DFT results

With HSE06, we obtain for the NiNbO4(100) surface in I41md (9.8 Å thick layer) a largest spin moment on one atom of 1.638 μB.
Calculations on a lead-on-aluminum substitution (site 4 of 4) in Al3P2As in P-4m2 (1 in every 24 substituted) with PBEsol (remark: doubtful) yield a net spin moment of the cell of 0.168 μB and a largest spin moment on one atom of 0.020 μB.
Calculations on the (10-10) surface of Sc2S3 in R-3c (5.5 Å film) with HSE06 yield an electron affinity of 4.53 eV.
Calculations on NbVCo2 in P4/mmm with HSE06 (remark: doubtful: it includes the strain energy of another functional's geometry) yield a formation energy of -0.10 eV/atom.
With MN12-SX, we obtain for ZrHf2Se6 in P-31m an electron effective mass of 0.54 m_e.
With r2SCAN+D3(BJ)-ATM, we obtain for a zirconium-on-titanium substitution in MgTiF6 in R-3 (1 in every 4 substituted) (remark: doubtful: it includes the strain energy of another functional's geometry) a substitution energy of -1.63 eV.
With vdW-DF3-opt1, we obtain for the NbO2(001) surface in P21/c (10.1 Å thick layer) a calculated smallest direct gap of 0.558 eV.
With PBEsol, we obtain for neutral antisite germanium on the scandium sublattice (next to 3 As and 3 Te) in Sc6GeAs2Te3 in P-1 (36-atom host supercell, chemical potentials taken from the elemental phases) a formation energy of 2.85 eV.
Calculations on ordered BaZn0.5Cd0.5OS in Cm with HSE06 yield a calculated band gap of 3.34 eV.
Calculations on the (100) surface of CaMgCu in Pbcm (11.4 Å film) with vdW-DF2 (remark: doubtful: it includes the strain energy of another functional's geometry) yield a surface energy of 0.78 J/m2.
Calculations on the (110) surface of BaSr3Cu2 in C2/m (4.2 Å film) with r2SCAN yield a work function of 2.47 eV.
With HSE06, we obtain for the TaNbWSi6(110) surface in Fmm2 (8.0 Å thick layer) a density of states within about 0.2 eV of the Fermi level of 0.310 states/eV per atom.